In5Ga2P7 (indium gallium phosphide) in R3m, substitutional tin impurity at the gallium site (site 1 of 2), 1/6 substitution | DFT-HSE06 | calculated widest DOS gap near the Fermi level EF 0.567 eV | calculated energy separation between the highest filled and lowest empty states 0.000 eV
Sc3Pt2Sn3 in P-62m, (10-10) surface, 6.4 Å film | WC | DOS near EF (about ±0.2 eV) 0.621 states/eV per atom
B3 BeTe, substitutional chlorine impurity at the tellurium site, 1/27 substitution | DFT-r2SCAN | lattice parameter a 5.648 Å | doped-site bond distance d_avg, averaged over the 4 nearest neighbours 2.551 Å | relative change in volume per atom -0.567 %
NbSn2TeS3Se2 in Cm | r²SCAN+D3(BJ) | atomic volume 25.1 Å³/atom